Simulation summary

| Compound | Symmetry | Theory | Result |
|---|---|---|---|
| K2SrV3F12 (potassium strontium vanadium fluoride) | C2/m | r2SCAN+U | mean electron mass 14.00 m_e |
| Rb4OBrCl | Cmcm | DFT-HSE06 | calculated band gap 1.70 eV |
| C8H20N2O4 | P-1 | r2SCAN+rVV10 | shear modulus 5.6 GPa; Young's modulus 14.8 GPa; Poisson ratio 0.33; density 1.28 g/cm³; hydrostatic bulk modulus 13.6 GPa; universal anisotropy index 1.4 |
| Na2Mg2RuH8 (sodium magnesium ruthenium hydride) | Pbam | DFT-r2SCAN | gap slope with pressure 47.7 meV/GPa; calculated gap slope with log volume -2.05 eV; calculated least direct gap slope with log volume -3.09 eV; hydrostatic bulk modulus 43.1 GPa |